Simulation summary

r2SCAN+D3(BJ)+SOC predicts that Sn3Pt2 (P63/mmc) has a N(E) within ~0.4 eV of EF of 0.298 states/eV per atom. DFT (LDA) gives SnGa2AuSr (100) (Imm2) (slab thickness = 4.4 Å) a work function φ of 3.85 eV. DFT-r2SCAN gives MgYPt2Si2 (P-3m1) a calculated band gap of 0.00 eV. DFT-HSE06 gives BiY4Mg3 (11-20) (R-3m) (slab thickness = 5.3 Å) (remark: doubtful: it includes the strain energy of another functional's geometry) an E_surf of 0.86 J/m². r2SCAN-L predicts that Ag5Al (C2/m) has a N(E) within ~0.4 eV of EF of 0.268 states/eV per atom. r2SCAN+rVV10 gives a sheet of HfSnSSe3 (Pm) (3 layers) an electron affinity χ of 6.22 eV. DFT-PBEsol predicts that an arsenic atom occupying an antimony lattice site in A15 V3Sb (substitution level 1/8) has a substitution energy of -0.83 eV. DFT (LDA) predicts that FeRbS2 (001) (C2/c) (slab thickness = 4.8 Å) has a magnetization M of 0.66 μB/atom.